Calculated properties

| Formula | Symmetry | Functional | Average volume per atom [Å3/atom] |
|---|---|---|---|
| monoclinic Fe2Ti3O8 | C2/m, no. 12 | PBEsol | 10.6 |